Computed values

## ScTaRu2Si2 (Pmn21), (100) surface, 6.0 Å film
PET-OMat-S (machine-learned potential) results
γ_surf: 2.31 J/m2